Q: What does DFT-PBE give for CaPb3 (Pm-3m) (remark: doubtful: the cell and its end members may not have kept one structure)?
A: The energy of mixing from Ca and Pb in the Fm-3m structure is -328.1 meV/atom.